| Formula | System | Functional | Remark | Thermochemical threshold Eth(0 K) [eV] |
|---|---|---|---|---|
| gas-phase dissociative electron attachment e⁻ + Rh(thd)(CO)2 → Rh(CO)2 + thd⁻ | thd: 2,2,6,6-tetramethyl-3,5-heptanedionato | PBE0-D3(BJ)//ωB97X-D3(BJ) | not checked against measurements | 1.39 |
| H⁻ production by DEA to gas-phase SnHBr with SnBr as the neutral fragment | - | CCSD(T)//ωB97X-D3(BJ) | not checked against measurements | 1.78 |
| the gas-phase ion-pair formation e⁻ + WF2Cl2 → WFCl2⁺ + F⁻ + e⁻ | - | CCSD(T)//ωB97X-D3(BJ) | not checked against measurements; a ground state's spin is unsure | 9.92 |
| the gas-phase dissociative electron attachment e⁻ + Al(MeCp)Me2 → Al(MeCp)Me⁻ (rearranged) + CH3 | - | r2SCAN-D4//ωB97X-D3(BJ) | not checked against measurements | 2.20 |
| Cl⁻ production by DEA to gas-phase SeCl(NCO) with Se(NCO) as the neutral fragment | - | PBE0-D3(BJ)//ωB97X-D3(BJ) | not checked against measurements | -1.00 |
| Br⁻ production by DEA to gas-phase NF2Br with NF2 as the neutral fragment | - | ωB97M-V//ωB97X-D3(BJ) | not checked against measurements | -2.30 |
| the gas-phase dissociative ionization e⁻ + Ni(CO) → Ni⁺ + CO + 2 e⁻ | - | CCSD(T)//ωB97X-D3(BJ) | not checked against measurements; a large triples correction | 9.60 |
| gas-phase dissociative electron attachment e⁻ + AlH2(NMe2) → AlH(NMe2) + H⁻ | - | CCSD(T)//ωB97X-D3(BJ) | not checked against measurements | 2.93 |
| the gas-phase ion-pair formation e⁻ + GeCl3(NHtBu) → GeCl2(NHtBu)⁺ + Cl⁻ + e⁻ | - | B2GP-PLYP-D3(BJ)//ωB97X-D3(BJ) | not checked against measurements | 7.55 |
| the gas-phase ion-pair formation e⁻ + AlHI2 → AlI2⁺ + H⁻ + e⁻ | - | CCSD(T)//ωB97X-D3(BJ) | not checked against measurements | 9.84 |
| H-atom loss on electron ionization of gaseous WHF (products: WF⁺ + H + 2 e⁻) | - | CCSD(T)//ωB97X-D3(BJ) | not checked against measurements | 11.06 |
| the gas-phase ion-pair formation e⁻ + Mo(MeCp)(CO)(NO) → Mo(CO)(NO)⁺ + MeCp⁻ + e⁻ | - | ωB97M-V//ωB97X-D3(BJ) | not checked against measurements; the double hybrid and the other functionals disagree; spin-contaminated | 9.85 |